A surface Zr atom (bonded to 7 O and H; 1.2 Å below the adsorbate-free surface's top heavy atom) beside intact adsorbed SiH2(NEt2)2 on surface-hydroxylated m-ZrO2(-111) (4.5 OH_br/nm²) (coverage 0.75 per nm²) was studied in r²SCAN on r²SCAN+rVV10 geometries (remark: a bond of the surface opens), where its Bader charge of Zr (ground state) equals 2.66 e and its Bader charge of Zr (with the core hole, counting its charge) equals 2.68 e.